Calculated properties

Task: estimate the PBEsol result for Ba2LaRuO6 in R-3 (+2% uniaxial strain along [0001], other dimensions held) (remark: not the ground state).
Answer: net magnetic moment μ 0.3 μ_B/atom

Q: What does DD-r2SCANH+SOC give for NaAgZnSnS4 in I-4?
A: The computed bandgap energy is 2.5 eV.

Task: estimate the MS2 result for CrN2 in P63/mmc.
Answer: computed minimum direct band gap 0.577 eV

Task: estimate the PBEsol result for CeBr2I in Cmcm (on the lattice of AcBr2I).
Answer: electronic density of states near the Fermi level (within about 0.2 eV) 2.094 states/eV per atom, electron spin polarization in an energy window around EF 100 % and highest spin moment of any atom 1.008 Bohr magnetons